At the HSE06 ΔSCF on r2SCAN geometries level, a Zn atom (neighbours O at 1.94, 1.98, 1.99 and 2.44 Å; H at 1.78 Å; nearest metal Ga at 2.92 Å; 1.78 Å from the defect) at an O vacancy holding two H (charge 0; as two H on metals; the missing O was bonded to 2 In and 1 Zn; nearest metals In at 2.1 Å, In at 2.5 Å, Zn at 2.5 Å, Zn at 2.6 Å and Zn at 3.7 Å) in underdense amorphous InGaZnO4 of density 4.75 g/cm³ (remark: not checked against measurements; a learned potential made the glass) shows a Zn 2p core-level shift (CLS) from the mean Zn binding energy in the pristine film of 0.40 eV.